the learned potential PET-MAD, at its own relaxed structure and not DFT's gives calcium thioaluminate (CaAl2S4) (space group No. 164) a MLIP-relaxed volume of 22.55 Å³/atom, a MLIP formation energy (MLIP-relaxed structures) of -1.523 eV atom⁻¹ and an energy relative to competing phases from a machine-learning potential at its own optimized geometries of 115 meV/atom. the learned potential PET-OMATPES, at its own relaxed structure and not DFT's predicts that EuN3Ni3 (space group No. 47) has a MLIP-relaxed volume of 15.78 Å³/atom, a MLIP formation energy (MLIP-relaxed structures) of -0.233 eV atom⁻¹ and an energy relative to competing phases from a machine-learning potential at its own optimized geometries of 129 meV/atom. the learned potential PET-MAD, at its own relaxed structure and not DFT's predicts that NNaZn (space group No. 31) has a MLIP-relaxed volume of 14.00 Å³/atom, a MLIP formation energy (MLIP-relaxed structures) of -0.159 eV atom⁻¹ and an energy relative to competing phases from a machine-learning potential at its own optimized geometries of -42 meV/atom. the learned potential PET-OMATPES, at its own relaxed structure and not DFT's gives MnAl2 (space group I41/amd) a MLIP-relaxed volume of 14.13 Å³/atom, a MLIP formation energy (MLIP-relaxed structures) of -0.299 eV atom⁻¹ and an energy relative to competing phases from a machine-learning potential at its own optimized geometries of -7 meV/atom. the learned potential PET-MAD, at its own relaxed structure and not DFT's predicts that RhZn3 (space group No. 225) has a MLIP-relaxed volume of 13.50 Å³/atom, a MLIP formation energy (MLIP-relaxed structures) of -0.309 eV atom⁻¹ and an energy relative to competing phases from a machine-learning potential at its own optimized geometries of 91 meV/atom. the learned potential PET-OMATPES, at its own relaxed structure and not DFT's predicts that BNiTe3 (space group No. 148) has a MLIP-relaxed volume of 23.45 Å³/atom, a MLIP formation energy (MLIP-relaxed structures) of -0.045 eV atom⁻¹ and an energy relative to competing phases from a machine-learning potential at its own optimized geometries of 98 meV/atom. the learned potential PET-MAD, at its own relaxed structure and not DFT's gives P2ScW (space group No. 62) a MLIP-relaxed volume of 16.76 Å³/atom, a MLIP formation energy (MLIP-relaxed structures) of -0.817 eV atom⁻¹ and an energy relative to competing phases from a machine-learning potential at its own optimized geometries of 239 meV/atom. the learned potential PET-MAD, at its own relaxed structure and not DFT's predicts that AuRu3Sc (space group No. 14) has a MLIP-relaxed volume of 15.73 Å³/atom, a MLIP formation energy (MLIP-relaxed structures) of -0.327 eV atom⁻¹ and an energy relative to competing phases from a machine-learning potential at its own optimized geometries of 70 meV/atom.